{"compound": "Ta2WTeS5", "space_group": "Cm", "method": "r2SCAN+D3(BJ)", "remark": "doubtful: the cell and its end members may not have kept one structure", "ΔE_mix vs. C2/m Ta2WTe6 and C2/m Ta2WS6 [meV atom⁻¹]": -0.619}